First-principles data

[HISS] LaAu2Si2 [No. 129], lattice fixed to that of UAu2Si2: calculated energy gap = 0.00 eV
[r2SCAN] SiSn [F-43m], -0.75% biaxial strain in the (111) plane: direction-averaged hole mass mh (harmonic mean) = 0.119 m0, E_strain = 1.463 meV/atom, average in-plane stress (tensile positive) = -1.159 GPa